First-principles data

| Crystal | Space group | System | Theory | Remark | Local moment on the Cu atom (charge -2, in its PAW sphere) [μB] |
|---|---|---|---|---|---|
| silicon carbodiimide nitride | Aea2, no. 41 | copper interstitial defect | r²SCAN | the spin is unsure; a lower state may be missing | 0.18 |